Computed values

| formula | symmetry | case | functional | remark | result | observed |
|---|---|---|---|---|---|---|
| tetragonal NbRh2Al3 | P4/mmm | - | r2SCAN | - | average volume per atom 14 A^3/atom | - |
| (110)-oriented monoclinic SrCaAg surface | C2/m | slab thickness = 8.1 Å | r2SCAN | - | N(E) within ~0.2 eV of EF 0.749 states/eV per atom | - |
| monoclinic Ti4MoAl3 | Cm | Mo_Al× (next to 4 Al, 2 Mo and 6 Ti), 32-atom supercell, elemental reference states | PBEsol | - | energy of formation 0.9 eV | - |
| (11-20)-oriented trigonal CeTi2O6 surface | P-31m | slab thickness = 10.1 Å | r2SCAN | - | surface formation energy 1.1 J m-2 | - |
| (010)-oriented monoclinic Hf2Ti3Ge4 surface | P21/c | slab thickness = 10.3 Å | r²SCAN+SOC | doubtful: it includes the strain energy of another functional's geometry | surface formation energy 2.2 J m-2 | - |
| rhombohedral zirconium monophosphide | R3m | As_P (site 2 of 2), 1 out of 14 | PBEsol | - | energy of substitution 0.8 eV | - |
| V4GeSiN2 | P-6m2 | - | vdW-DF3-opt2 | - | N(E) within ~0.2 eV of EF 0.841 states/eV per atom | - |
| (11-20)-oriented trigonal CdHgZnTe3 surface | P3m1 | slab thickness = 9.0 Å | HSE06@PBE | - | theoretical smallest direct gap 1.853 eV | - |
| tetragonal Ca2MgZnN | P4/mmm | - | HSE06 | doubtful: the cell and its end members may not have kept one structure | alloy formation enthalpy from the Pm-3m parent compounds Ca3ZnN and Mg3ZnN 6.686 meV/atom | - |
| tetragonal ScHfZr2 | P4/mmm | Ta_Hf, 1 out of 8 | r2SCAN | - | N(E) within ~0.4 eV of EF 1.355 states/eV per atom | - |
| Ca2Rh3P | R-3m | Pd substituting for Rh, 1 in 12 | LDA | - | N(E) within ~0.4 eV of EF 0.495 states/eV per atom | - |
| (010)-oriented orthorhombic Lu2S2Te surface | Immm | slab thickness = 5.2 Å | r2SCAN | - | surface formation energy 0.4 J m-2 | - |
| rhombohedral HfTa2MoC3 | R3m | - | OFR2 | - | N(E) within ~0.2 eV of EF 0.201 states/eV per atom | - |
| rhombohedral Y8CTe3S3 | R-3m | - | r2SCAN | - | a-axis length 7.983 angstrom; unit cell dimension c 20.99 angstrom | - |
| tetragonal NpCuPO | P4/nmm | Y_Np, 1 out of 8 | r2SCAN | - | N(E) within ~0.4 eV of EF 0.352 states/eV per atom; spin polarization near the Fermi level 54.96 %; net spin magnetization integrated over the cell 21.24 μB; maximum spin magnetic moment on a single atom 2.856 μB | - |
| trigonal Sn3PtS4Se4 | P3m1 | Sb_Sn (site 1 of 3), 1 out of 9 | r²SCAN+rVV10 | - | energy of substitution 0.9 eV | - |
| Ti2CF2 | - | Vac_Ti× in a sheet, 45-atom simulation cell | LDA | doubtful | work function Φ 5.9 eV | - |
| cubic PtCu3 | Pm-3m | Ru_Pt, 1 out of 8 | PBEsol | - | energy of substitution 1.9 eV | - |
| orthorhombic HgP2 | Pna21 | - | HISS | - | theoretical smallest direct gap 2.416 eV; hole effective mass mh* harmonically averaged over directions 0.452 m_0 | - |
| tetragonal Hf3Te2 | I4/mmm | S_Te, with 25% sulfur | LDA | - | N(E) within ~0.4 eV of EF 0.540 states/eV per atom | - |
| monoclinic TiGeO4 | P21/c | - | HSE06 | - | theoretical band-gap energy 3.1 eV | - |
| (100)-oriented tetragonal Ca6ZnGa surface | I4/mmm | slab thickness = 13.1 Å | HSE06 | - | theoretical band-gap energy 0.0 eV | - |
| rhombohedral barium disilicide | R-3m | - | mBEEF | - | N(E) within ~0.4 eV of EF 0.248 states/eV per atom | - |
| Y3AgPd2Si2Ge | Amm2 | - | PET-OMat-S (machine-learned potential) | - | polycrystalline transverse sound velocity 2.581 km s⁻¹; elastic Debye temperature θD 318.5 K | - |
| trigonal Pb4Cd2Se5Te | P-3m1 | - | optB88-vdW | - | elastic tensor component C13 35.31 GPa; elastic tensor component C33 72.79 GPa; elastic tensor component C44 28.97 GPa; Poisson's ratio (Hill) 0.291; longitudinal wave velocity of the polycrystalline aggregate 3.260 km s⁻¹; polycrystalline transverse sound velocity 1.769 km s⁻¹ | - |
| Rh3Sn4 | R-3m | - | r2SCAN | - | N(E) within ~0.2 eV of EF 0.412 states/eV per atom | - |
| B1 scandium nitride | - | - | PBEsol | - | Poisson's ratio (Hill) 0.191; longitudinal wave velocity of the polycrystalline aggregate 9.982 km s⁻¹; polycrystalline transverse sound velocity 6.167 km s⁻¹; elastic Debye temperature θD 905.6 K | Debye temperature = 721 K |
| tetragonal HfZrSn | P4/nmm | - | LDA | doubtful: it includes the strain energy of another functional's geometry | ΔEf -0.5 eV per atom | - |
| Sn6SiO8 | I-4m2 | Li substituting for Sn, 1 in 12 | PBEsol | doubtful | net spin magnetization integrated over the cell 0.336 μB; maximum spin magnetic moment on a single atom 0.024 μB | - |
| (100)-oriented tetragonal CdZn4O5 surface | I-4 | slab thickness = 7.3 Å | optPBE-vdW | doubtful: it includes the strain energy of another functional's geometry | surface formation energy 1.4 J m-2 | - |
| (010)-oriented monoclinic Y2CoSi2 surface | C2/m | slab thickness = 4.1 Å | HSE12 | - | N(E) within ~0.2 eV of EF 0.321 states/eV per atom; spin polarization near the Fermi level -13.44 %; maximum spin magnetic moment on a single atom 1.865 μB | - |
| monoclinic HfTi2Te4Se2 | C2/c | - | r²SCAN+D3(BJ) | - | N(E) within ~0.4 eV of EF 0.391 states/eV per atom; alloy formation enthalpy from the P-31c parent compounds HfTi2Se6 and HfTi2Te6 8.759 meV/atom | - |